{"formula": "MnRh2Al3", "sg": "P4/mmm", "case": "(001)-plane biaxial strain: -0.75%", "xc": "HISS", "calculated bandgap [eV]": 0.00}